RbCdF3 (space group I4/mcm) | r²SCAN (remark: without LO-TO splitting) | highest zone-center phonon 497 cm⁻¹
Mg2PoI2 (space group R-3m) | HSE06+D3 | magnetic moment 0.00 μB per atom